Simulation summary

the gas-phase ligand exchange WH2F4 + AlH3 → WH3F3 + AlH2F
functional: PBE0-D3(BJ)//ωB97X-D3(BJ)
remark: not checked against measurements; part of the path wasn't followed, so the barrier may be higher
Δ‡H at 298 K referenced to the separated reactants (singlet reaction path): -62.0 kJ mol⁻¹

0.25 ML O(hcp)/Ru(0001)-(2×2), Cl atom (in Cl4W; bonded to W, and to 2 Ru of the surface; Cl-W 2.75 Å, Cl-surface Ru 2.52 Å) of reacted WCl6 (split into Cl4W (on O and Ru) and 2 × Cl (on Ru)), coverage 0.99 per nm²
functional: RPBE ΔSCF on r²SCAN+rVV10 geometries
remark: not checked against measurements; other products may be lower
Cl 2p3/2 BE shift (after adding the work function of the surface without adsorbates, reference: Cl attached to W in WCl$_6$ vapor): -2.06 eV

θ-Al2O3 (space group C2/m), N on O's site next to a vacancy of Al, charge -3, spin 1/2, on the Al site with 4 O at a mean 1.77 Å and the O site with 3 Al at a mean 1.83 Å, about Cs symmetry
functional: DD-PBE0 on HSE06 geometries
integrated spin density summed over all Al sites: 0.00 electrons
integrated spin density summed over all N sites: 0.91 electrons
integrated spin density summed over all O sites: 0.10 electrons

bixbyite In2O3 (space group Ia-3), Ti on In's site next to interstitial O, charge +2, spin 1/2, on the In site with 6 O at a mean 2.19 Å, about C1 symmetry, nucleus: In with 6 O at 2.13 to 2.24 Å, 4.94 Å from the atom with the most spin
functional: r²SCAN on HSE06 geometries
remark: the sign means little, as η is near 1
quadrupolar coupling constant C$_Q$ of ¹¹⁵In: 87.9 MHz

gaseous MoCp2Br, name: bromobis(cyclopentadienyl)molybdenum
functional: G0W0@ωB97X-D3(BJ)//ωB97X-D3(BJ)
remark: not checked against measurements
ionization energy of occupied level 19, counted from the highest, degenerate levels grouped: 22.0 eV
ionization energy of occupied level 20, counted from the highest, degenerate levels grouped: 22.9 eV
ionization energy of occupied level 21, counted from the highest, degenerate levels grouped: 22.9 eV
ionization energy of occupied level 22, counted from the highest, degenerate levels grouped: 27.3 eV

amorphous In-Zn oxide (In:Zn = 5:1), O atom (bonded to 2 In and 1 Zn; 3.21 Å from the defect) at an O vacancy (charge +2; the missing O was bonded to 3 In; nearest metals In at 2.3 Å, In at 2.5 Å, In at 3.0 Å, In at 3.6 Å and In at 3.7 Å)
functional: r2SCAN
remark: not checked against measurements; a learned potential made the glass; includes a lasting rearrangement of the glass; without the cell's charged background, about 0.2 eV higher per unit of positive charge; with the core hole its sign may differ
initial-state O 1s binding energy relative to the average for oxygen in the defect-free film: -0.56 eV
initial-state ΔBE(O 1s) vs. the same atom without the defect: -0.10 eV

Al (space group Fm-3m, no. 225), He trapped at a vacancy, He next to 12 Al
functional: PBEsol on rescaled r²SCAN geometries
remark: not checked against measurements
binding energy E$_b$ between the vacancy and the He interstitial (zero-point vibrations omitted, positive if binding is favourable): 2.40 eV
E$_b$(He–vacancy) for interstitial He (positive = bound, incl. r²SCAN ZPE): 2.41 eV

water attack on the SiN_x model cluster Si(OH)$_3$-NHSiH$_3$ in the aqueous phase with rupture of the Si–N bond, no further explicit waters, etchant at 1 mol/L, direct path with no adduct
functional: ωB97M-V/C-PCM//B3LYP-D4
remark: this method missed its lab check; ωB97M-V's Si-N barriers are far below those from measured etch rates
effective activation Gibbs energy at 25 °C (maximum rise above the lowest preceding minimum, reactants included): 139.7 kJ mol⁻¹
log10 of the per-bond transition state theory rate in s⁻¹ at 25 °C in pure H2O: -11.7